Simulation summary

Task: estimate the DFT (PBE) result for Nb2LiNaO6 in R3 (ε_biax = +0.8% in the (0001) plane).
Answer: calculated smallest direct gap 3.990 eV

Q: What does PBE0@PBE give for Na2SO in P31m (ε_biax = +2% in the (0001) plane)?
A: The calculated band gap is 3.11 eV.

Task: estimate the DFT-LDA result for a free-standing 2D crystal of InI (remark: doubtful: it includes the strain energy of another functional's geometry).
Answer: formation energy -0.51 eV/atom

Task: estimate the SevenNet-0+D3(BJ) (machine-learned potential) result for ZrPtSe4 in P2/m.
Answer: bulk modulus 61 GPa

Task: estimate the DFT (PBEsol) result for Zn2SSe in P3m1.
Answer: hole mass (harmonic mean over directions) 0.320 m_e

Q: What does RPBE give for InCd in R-3m (remark: doubtful: it includes the strain energy of another functional's geometry)?
A: The energy relative to the Cmmm structure is -3.34 meV/atom.

Task: estimate the DFT (PBE) result for a free-standing 2D crystal of Mg2SiSe6S.
Answer: electron effective mass 0.33 m_e

Task: estimate the PET-OMAD-S (machine-learned potential) result for Ga5P4As in R3m.
Answer: formation energy -0.38 eV/atom